Within DFT (r2SCAN), cubic Pd5Se8 (space group No. 216) is found to have a 400–700 nm absorption cross section per volume of a sphere in water in the small-particle limit of 16 μm²/μm³ and a 700–1350 nm absorption cross section per volume of a sphere in water in the small-particle limit of 4.2 μm²/μm³. Within DFT (r2SCAN), spinel CuHf2S4 is found to have a stiffness matrix element C11 of 143 GPa, a stiffness matrix element C12 of 76.5 GPa and a stiffness matrix element C44 of 39.9 GPa.